DFT results

[DFT (PBEsol)] orthorhombic AgCa in #63, neutral point defect V_Ag, 24-atom host supercell: density of states within about 0.4 eV of the Fermi energy = 0.572 states/eV per atom
[DFT (PBE)] tetragonal ordered W0.5Mo0.5Ge0.5Si1.5 in #99: density of states within about 0.4 eV of the Fermi energy = 0.146 states/eV per atom
[DFT (PBEsol)] tetragonal Al5CuW2 in #123, point defect In_Al (next to 6 Al, 2 Cu and 4 W), substituted fraction x = 1/20: density of states within about 0.4 eV of the Fermi energy = 0.173 states/eV per atom
[RPBE] trigonal AlCuNi in #156, neutral point defect V_Ni, 27-atom host supercell: density of states within about 0.4 eV of the Fermi energy = 0.579 states/eV per atom
[optB88-vdW] monoclinic AlN2W in #8: density of states within about 0.4 eV of the Fermi energy = 0.201 states/eV per atom
[rev-vdW-DF2] TaMoSSe3 in P3m1, neutral Ta vacancy, 24-atom cell: density of states within about 0.4 eV of the Fermi energy = 0.245 states/eV per atom
[DFT (PBE)] hexagonal ReRu3 in #194: density of states within about 0.4 eV of the Fermi energy = 0.687 states/eV per atom
[DFT (PBEsol)] tetragonal AgBiK2Sb2 in #115, point defect Hf_Bi, substituted fraction x = 1/4: density of states within about 0.4 eV of the Fermi energy = 0.130 states/eV per atom
[DFT (r2SCAN)] cubic Pa3Sb4 in #220, point defect Zr_Pa, 8.33% Zr substitution: density of states within about 0.4 eV of the Fermi energy = 2.094 states/eV per atom
[DFT (PBEsol)] cubic CN3Ti4 in #221: density of states within about 0.4 eV of the Fermi energy = 0.373 states/eV per atom
[DFT-LDA] tetragonal O6Pb2TiV in #123: density of states within about 0.4 eV of the Fermi energy = 0.257 states/eV per atom, Hill shear modulus = 104.0 GPa, polycrystalline Young's modulus (Hill) = 268.2 GPa, elastic constant C11 = 354.9 GPa, elastic constant C12 = 141.0 GPa, elastic constant C13 = 144.2 GPa
[DFT (r2SCAN)] monoclinic ordered MoSe0.75Te1.25 in #6, point defect Ta_Mo (site 3 of 4), substituted fraction x = 1/8: density of states within about 0.4 eV of the Fermi energy = 0.356 states/eV per atom
[DFT (PBE)] In3Ga2 in I4/mmm (remark: doubtful): density of states within about 0.4 eV of the Fermi energy = 0.378 states/eV per atom
[DFT (PBEsol)] trigonal CHf2N2Zr in #164, neutral point defect Zr_Hf, 24-atom host supercell: density of states within about 0.4 eV of the Fermi energy = 0.281 states/eV per atom
[DFT (PBEsol)] Ba5Si3 in P4/ncc, Ga substituting for Si (next to 1 Si), 1 in 12: density of states within about 0.4 eV of the Fermi energy = 0.689 states/eV per atom
[DFT (PBEsol)] tetragonal Al2CoRu in #123, neutral point defect Al_Co, 32-atom host supercell: density of states within about 0.4 eV of the Fermi energy = 0.534 states/eV per atom
[DFT (r2SCAN)] Hf3Zr2N5 in C2/m, neutral Hf-on-Zr antisite, 30-atom cell: density of states within about 0.4 eV of the Fermi energy = 0.311 states/eV per atom
[DFT (PBE)] tetragonal BiRbTl2 in #139, neutral point defect V_Tl, biaxially strained by -0.8% in the (001) plane, cell of 32 atoms: density of states within about 0.4 eV of the Fermi energy = 0.288 states/eV per atom
[DFT (PBEsol)] ThCr2Si2-type As2BaRh2, point defect Al_As, substituted fraction x = 1/10: density of states within about 0.4 eV of the Fermi energy = 0.594 states/eV per atom
[DFT (PBEsol)] rhombohedral CuZn in #166: density of states within about 0.4 eV of the Fermi energy = 0.273 states/eV per atom
[DFT (PBEsol)] Zr2FeCo3 in R-3m, Na substituting for Zr, 12.5% Na: density of states within about 0.4 eV of the Fermi energy = 1.147 states/eV per atom, DOS spin polarization near EF = -26.81 %, total magnetic moment per cell = 14.08 Bohr magnetons, max. atomic spin moment ms = 2.080 Bohr magnetons
[DFT (r2SCAN)] SnSiGe2 in P3m1, V substituting for Sn, under +2% of biaxial strain in the (0001) plane, 1 in 9: density of states within about 0.4 eV of the Fermi energy = 0.136 states/eV per atom, DOS spin polarization near EF = 24.60 %, total magnetic moment per cell = 1.605 Bohr magnetons, max. atomic spin moment ms = 1.592 Bohr magnetons
[SCAN] rhombohedral CSiSn2 in #160: density of states within about 0.4 eV of the Fermi energy = 0.177 states/eV per atom
[DFT (PBE)] trigonal Co6Ge3Si3Ti in #156: density of states within about 0.4 eV of the Fermi energy = 0.751 states/eV per atom, DOS spin polarization near EF = -0.97 %, max. atomic spin moment ms = 0.156 Bohr magnetons, mixing enthalpy with respect to P6/mmm TiCo6Ge6 and P6/mmm TiCo6Si6 = 19.95 meV per atom